Within HSE06 hybrid DFT, (NH$_{4}$)$_{2}$S$_{5}$ [P2$_{1}$/c] is found to have a computed E$_{gap}$ of 3.2 eV.
Within r2SCAN meta-GGA, Sc$_{2}$Pd$_{9}$Cu [P4/mmm] is found to have an interband imaginary permittivity ε″ at 0.5 eV of 73, an interband imaginary permittivity ε″ at 0.75 eV of 40, an interband imaginary permittivity ε″ at 1 eV of 27, an interband imaginary permittivity ε″ at 1.25 eV of 23, an interband imaginary permittivity ε″ at 1.5 eV of 19 and an interband imaginary permittivity ε″ at 2 eV of 20.
Ba3Zn9Ga2 [Immm] was studied in r2SCAN meta-GGA, where its product of resistivity and electron mean free path along the least favourable axis equals 37.5 ×10⁻¹⁶ Ω m².
C7H14N4O3 [P-1] was studied in r2SCAN+rVV10, where its N 2p electron count per atom (filled states) equals 4.0 and its centre of gravity of the occupied N 2p states with respect to the top of the valence band equals -4.64 eV.
Within r2SCAN+rVV10, C$_{8}$H$_{12}$N$_{2}$O$_{2}$ [P2$_{1}$/c] is found to have a main component V$_{zz}$ of the EFG tensor at O of 25.1 ×10²¹ V/m², an electric field gradient asymmetry η at the oxygen nucleus of 0.62, an absolute value of the nuclear quadrupole coupling constant of oxygen of 15.5 MHz, a maximum oxygen nuclear quadrupole resonance (NQR) frequency of 4.37 MHz, a main component V$_{zz}$ of the EFG tensor at N of 3.63 ×10²¹ V/m² and an electric field gradient asymmetry η at the nitrogen nucleus of 0.57.
Within r2SCAN+rVV10, Li$_{2}$SnSe$_{3}$ [Cc] is found to have a main component V$_{zz}$ of the EFG tensor at Sn of -13.0 ×10²¹ V/m² and an electric field gradient asymmetry η at the tin nucleus of 0.63.
Sc$_{3}$Pd$_{2}$CuIn$_{3}$ [P$\bar{6}$2m] was studied in r2SCAN meta-GGA, where its ε′(633 nm) equals -3.5 and its imaginary dielectric function ε$_{2}$(633 nm) equals 24.
Sc2TeS2 [Immm] was studied in GW (G0W0 from r2SCAN), where its computed smallest direct band-gap energy E$_{g}$,dir equals 2.43 eV, its quasi-particle pole strength at the valence band top equals 0.76, its Z(CBM) equals 0.74, its computed E$_{g}$^SOC equals 1.91 eV and its computed smallest direct gap including spin–orbit coupling (SOC) equals 2.35 eV.
CoRuAs$_{4}$ [P2/m] was studied in r2SCAN meta-GGA, where its C$_{11}$ equals 309 GPa, its C$_{12}$ equals 111 GPa, its C$_{13}$ equals 79.3 GPa, its C$_{22}$ equals 223 GPa, its C$_{23}$ equals 47.3 GPa and its C$_{33}$ equals 364 GPa.
Within r2SCAN meta-GGA, LaRhCuGa2 [P4/nmm] is found to have a volume-specific absorption cross-section σ$_{abs}$/V of a small sphere in H₂O (400–700 nm) of 21 μm²/μm³ and a volume-specific absorption cross-section σ$_{abs}$/V of a small sphere in H₂O (700–1350 nm) of 4.9 μm²/μm³.
Within r2SCAN meta-GGA, Y$_{2}$AlSnC [P4/mmm] is found to have a plasma frequency ω$_{p}$ of 4.16 eV, a Fermi velocity v$_{F}$ (rms) of 5.35 ×10⁵ m/s, a figure of merit ρ$_{0λ}$ of 16.4 ×10⁻¹⁶ Ω m², a min. plasma freq. of 3.79 eV, a largest principal value of ω$_{p}$ of 4.82 eV and a resistivity scaling figure of merit ρλ for the best axis of 11.2 ×10⁻¹⁶ Ω m².
InSc4SiC2 [P-6m2] was studied in r2SCAN meta-GGA, where its V/N equals 17 Å³ per atom.